crystal & space group & system & method & elastic strain energy [meV atom⁻¹] & average in-plane stress (tensile positive) [GPa] \\
\hline
cubic GeSb & Fm-3m, #225 & +2% isotropic strain within the (001) plane & PET-OMAD-S (machine-learned potential) & 9.475 & 3.058 \\
rhombohedral ordered Ge2.5Si0.5C & R3m, #160 & +2% (0001) biaxial strain, out-of-plane dimension fixed & AM05 & 8.318 & 3.821 \\